Simulation summary

r2SCAN+rVV10 gives CeAgIBr4 (No. 12) a calculated band gap of 0.90 eV.

r²SCAN gives SrPuN2 (No. 166) a calculated band gap of 0.33 eV.

HSE gives LiGdO2 (No. 14) a calculated band gap of 5.33 eV.

HSE gives CuPdTe2 (No. 12) a calculated band gap of 0.00 eV.

HSE gives BiCdBr (Cm) a calculated band gap of 0.93 eV.

HSE predicts that CoZrSbO6 (No. 102) has a calculated band gap of 2.70 eV.

HSE gives Ca3Ta2O8 (No. 64) a calculated band gap of 6.14 eV.

GW (G0W0@r2SCAN) predicts that B1 CaO has a calculated band gap of 6.45 eV. Experimentally, it has a band gap of 6.9 eV (direct, optical).